Computed values

We ran VASP (PBEsol) on a 4H-SiC crystal grown in hydrogen (10^−1 bar, 1600 °C, anion share 1) with Al incorporated at 10^18.6 cm⁻³ (remark: hydrogen from H2 or its compound with the anion, whichever gives it the lower chemical potential) and found that its log10 of the free hole concentration p in cm⁻³ is 17.91, its common logarithm of the compensating charge per cubic centimetre is 13.04 and its chemical potential excess over saturation is -0.973 eV.